Computed values

| formula | theory | remark | core-level Al 2p3/2 binding energy (interior line, about 5 Å deep, from the vacuum level, calibrated to one measured line) [eV] |
|---|---|---|---|
| F-terminated amorphous Al2O3 (7.2 F nm⁻²) | PBEsol ΔSCF on r²SCAN+rVV10 geometries | its lab check passed, but had no case like this; one small patch, and a learned potential made the glass; the surface is metastable, as it has a lower form; its calibration, in a metal, may not carry over | 80.92 |